Computed values

a freestanding (100)-oriented tetragonal HfO₂ (P42/nmc) thin film with a thickness of 8 cation layers (H₂O adsorbed on both surfaces at 1 per 37 Å² each, indexed to lattice parameters 3.6, 3.6 and 5.2 Å) was studied in one-shot HSE06 on r2SCAN+rVV10 orbitals and geometries (remark: the same calculation in r2SCAN+rVV10 missed its lab check; it may have no barrier to the lower form; only metastable), where its surface energy per unit area (mean of both faces, relative to the crystal and free H2O at 0 K) equals 0.63 J m⁻².
a freestanding ZrO₂ membrane with (011) faces and 8 cation layers, derived from the monoclinic P21/c polymorph (NH₃ coverage of 3 per 38 Å² on each side) was studied in one-shot HSE06 on r2SCAN+rVV10 orbitals and geometries (remark: not checked against measurements), where its surface energy per unit area (mean of both faces, relative to the crystal and free NH3 at 0 K) equals 0.41 J m⁻², its energy with respect to the bulk monoclinic (P21/c) phase and isolated NH₃ at 0 K equals 120.7 meV per cation and its E_ads per NH₃ on the clean slab (negative if exothermic) equals -0.851 eV.
Within r2SCAN on r2SCAN+rVV10 geometries, a free-standing (100) film of 6 cation layers cut from monoclinic (P21/c) Hf0.5Zr0.5O2 (Hf and Zr in alternate planes, with 2 HCl taken up on each face per 27 Å² cell) (remark: not checked against measurements) is found to have a surface energy per unit area (mean of both faces, relative to the crystal and free HCl at 0 K) of -0.17 J m⁻², an energy with respect to the bulk monoclinic (P21/c) phase and isolated HCl at 0 K of -48.3 meV per cation and an E_ads per HCl on the clean slab (negative if exothermic) of -1.717 eV.